formula & system & method & remark & absolute IR intensity A per cell (E-field perpendicular to the surface) [km/mol] \\
\hline
α-cristobalite SiO2(101) with 4.9 single silanols per nm² & band of the symmetric C-H stretch of CH3 bonded to O (one mode per cell) at the reacting site after the step O-H* + Hf(MeCp)2Me(OMe) → O-Hf(MeCp)Me(OMe)* + MeCpH, 1.6 nm² cell & PBEsol & not checked against measurements; the product may have lower forms & 43 \\